Computed values

CsWF6 (C2/c); HSE; largest sphere-integrated W moment magnitude: 0.44 Bohr magnetons
LaY2Te3 (P-3m1); r²SCAN+rVV10; electron occupation of the 5d subshell per lanthanum atom: 2.3; electron occupation of the 4f subshell per lanthanum atom: 0.2; mean energy of the filled lanthanum 4f states measured from the Fermi level: -1.83 eV; electron occupation of the 4d subshell per yttrium atom: 2.2; electron occupation of the 5s subshell per tellurium atom: 1.6; mean energy of the filled tellurium 5s states measured from the Fermi level: -12.74 eV
Ba2Ir2Al3 (C2/m); r²SCAN; electronic DOS at the Fermi energy: 0.46 per eV per atom
Ba2ZnSi3 (Fmmm); r²SCAN; Vzz(Zn): 5.30 ×10²¹ V/m²; asymmetry parameter η of the Zn EFG tensor: 0.09; Zn quadrupolar coupling magnitude: 15.6 MHz; highest pure quadrupole resonance frequency of zinc: 4.68 MHz
La2ScZrPt2 (Ibam); r²SCAN; Fermi-level DOS projected onto La 5d orbitals (per eV per La atom): 1.06; Fermi-level DOS projected onto La 4f orbitals (per eV per La atom): 0.095; Fermi-level DOS projected onto Sc 3d orbitals (per eV per Sc atom): 0.77; Fermi-level DOS projected onto Zr 4d orbitals (per eV per Zr atom): 0.82; Fermi-level DOS projected onto Pt 5d orbitals (per eV per Pt atom): 0.13
CuAs2O6 (C2/m); r²SCAN; C46: -9.7 GPa
PdAu4Zn3 (I4/mmm); r²SCAN; formation enthalpy: -0.25 eV/atom
Ca2InGaO5 (Cmc21); r²SCAN; average Bader charge of Ca: 1.58 e; average Bader charge of In: 1.90 e; average Bader charge of Ga: 1.89 e; average Bader charge of O: -1.39 e
KCdSeF (P63mc); r²SCAN+rVV10; electron effective mass m*: 0.23 m₀
Sr2ZnRhO5 (Cmc21); r²SCAN; average Bader charge of Sr: 1.59 e; average Bader charge of Zn: 1.25 e; average Bader charge of Rh: 1.48 e; average Bader charge of O: -1.18 e
LiAcPd2Ge (I-4m2); r²SCAN; average volume per atom: 20.1 Å3/atom
RbTlIrF6 (P-31c); r²SCAN; average volume per atom: 17.8 Å3/atom